DFT results

Formula & Symmetry & Case & Functional & DOS near E$_F$ (about ±0.4 eV) [states/eV per atom] \\
\hline
Mg$_4$Au$_3$Ga & P4/mmm & - & r2SCAN meta-GGA & 0.292 \\
AgCuNiSn & P2$_1$/m & neutral missing Cu atom, 32-atom host supercell & DFT (PBEsol) & 0.405 \\